Simulation summary

polar Pca2₁ phase of HfO2 with 12.5 cat.% Y and F on 6.25% of anion sites, cell relaxed to zero stress, single Hf28Y4O60F4 SQS, all units switched together through Pbcm, oxygen penetrating the cation planes | PBEsol (remark: the same calculation in r2SCAN+rVV10 missed its lab check; real films switch at far lower fields) | intrinsic coercive field from max. dE/dP along the path, forward switching 19.2 MV/cm | Ec,int from the path's maximum slope, backward direction 18.0 MV/cm
Hf–O scission by 2 HF(aq) in the Hf(OH)3-OHf(OH)3 cluster representing HfO2, reactants plus 3 explicit H2O, preformed etchant complex conc. 1 M, incoming group attaches to the metal first | PBE0-D3(BJ)/SMD//B3LYP-D4 (remark: this method missed its lab check; includes the metal's uptake of water; the metal may hold too few waters; forms with a further bridge, which can be much lower, were left out) | ΔG of the reactant complex vs. separated reactants (25 °C) -75.2 kJ mol⁻¹ | Gibbs free energy difference ΔG at 25 °C of transition state 1 (Hf-F formation accompanied by H transfer) with respect to the sum of the isolated reactants -68.3 kJ mol⁻¹ | Gibbs energy change at 25 °C from the separated reactants to the first intermediate (bond uncleaved, metal bearing a new group other than water) -135.5 kJ mol⁻¹ | Gibbs energy at 25 °C of the 2nd TS (Hf–F bond formation, 2 hydrogen transfers) minus that of the separated reactants -94.2 kJ mol⁻¹ | ΔG(separated reactants → Int2) at 25 °C, with the bond still intact and a new ligand other than water on the metal -177.1 kJ mol⁻¹ | Gibbs free energy change at 25 °C from the separated reactants to the third transition state (2 H transfers) -124.7 kJ mol⁻¹
gas-phase ion-pair formation e⁻ + Si(OMe)3(OPh) → Si(OMe)3⁺ + OPh⁻ + e⁻ | r2SCAN-D4//ωB97X-D3(BJ) (remark: not checked against measurements) | thermodynamic energy threshold E_thr at 0 K 8.31 eV
electron-induced dipolar dissociation of gaseous IrH(PF3) into H⁻ and Ir(PF3)⁺ | B2GP-PLYP-D3(BJ)//ωB97X-D3(BJ) (remark: not checked against measurements; includes a large, rough spin-orbit shift) | thermodynamic energy threshold E_thr at 0 K 10.65 eV
TaCl3_ads → TaCl2_ads + Cl_ads on silicon-terminated TaSi2(10-12) | rev-vdW-DF2 (remark: this method missed its lab check; the saddle is mainly another motion than the bond's breaking) | saddle-point energy with respect to the gaseous reactant -3.88 eV
Ru [P6_3/mmc, hexagonal], ledge along [-12-10] characteristic of vicinal planes tilted towards (0001) from the (10-11) face, (20-23) vicinal slab, no reconstruction, step height 1 layer, terrace width 10.8 Å, short first interlayer spacing on the terrace, lowest-energy step-edge termination (PBEsol), minimum coordination number 7 at Ru | r2SCAN+rVV10 on rescaled PBEsol geometries (remark: this method missed its lab check; depends on the convention for the terraces' area, here their perpendicular projection) | step energy per repeat unit along the edge 388 meV | E_step per unit length 143.8 meV/Å
2H-AlN, arsenic substituting for nitrogen, charge +3, spin 1/2, about C1 symmetry, nucleus: N with 4 Al at 1.83 to 1.92 Å, 3.19 Å from the atom with the most spin, mean of 2 alike | PBEsol on HSE06 geometries | ¹⁴N isotropic hyperfine coupling constant 6.77 MHz | ¹⁴N dipolar HFCC A_dip (A∥ = A_iso + 2A_dip) 4.18 MHz | quadrupolar coupling constant CQ for nitrogen-14 0.35 MHz | Voronoi atomic spin population ρ 0.082 electrons
fragmentation of gaseous TiF(NH2) into TiF and NH2⁻ upon electron capture | ωB97M-V//ωB97X-D3(BJ) (remark: not checked against measurements) | thermodynamic energy threshold E_thr at 0 K 3.33 eV
inward diffusion of O at the Si-terminated MnP-type RhSi(011) surface, axes b < a < c, 1.3 O atoms/nm², from its most stable site up to 2.15 Å deep to that 2.15 to 4.3 Å deep | rev-vdW-DF2 + harmonic transition-state theory (remark: not checked against measurements) | lg(k/s⁻¹) at 200 °C 9.9 | lg(k/s⁻¹) at 300 °C 10.5 | lg(k/s⁻¹) at 400 °C 10.8
TiO2 in the rutile structure with Al on 2 of the Ti sites and 1 O site left vacant in 16 formula units, most energetically favorable configuration examined, (001) film with +1% biaxial misfit strain, symmetry Cm, ideal rutile parent-cell axes a ≤ b, constant-strain monodomain response at 0 K | PBEsol (remark: the same calculation in r2SCAN+rVV10 missed its lab check; the rutile cell can't hold a distortion that may lower it; functionals disagree over twofold along one direction; functionals disagree on whether it's polar; the cell is polar, so this may be a frozen ferroelectric's response; undoped rutile TiO2 comes out much too soft) | average static permittivity ⟨εs⟩ 157 | out-of-plane static dielectric constant 167 | static dielectric constant along a 152 | b-axis static dielectric constant 152 | static εr along c 167
SiO2/Si0.75Ge0.25(110) strained to Si, Si dangling bond (backed by three Si, a centre of the Pb family) near the interface, 0.8 Å into the Si0.75Ge0.25 from interface 2, Fermi level at the VBM of Si0.75Ge0.25, against H2 molecules | r2SCAN (remark: one site in one model; not checked against measurements) | formation energy relative to the H-passivated site (q = +1) 1.26 eV | formation energy relative to the H-passivated site (q = 0) 1.03 eV | formation energy relative to the H-passivated site (q = -1) 1.66 eV
T-phase (P4mm) BaTiO3 (001) layer between two grounded Pt (001) contacts, 17 cation planes thick, ending in TiO2, at -2% biaxial strain, fcc Pt strained to fit the film, abrupt single-domain model, planes counted from the interface that the polarization points away from | r2SCAN+rVV10 (remark: not checked against measurements) | average cation charge from Bader analysis in cation layer 13 2.28 e | average cation charge from Bader analysis in cation layer 14 1.56 e | average cation charge from Bader analysis in cation layer 15 2.28 e | average cation charge from Bader analysis in cation layer 16 1.55 e | average cation charge from Bader analysis in cation layer 17 2.12 e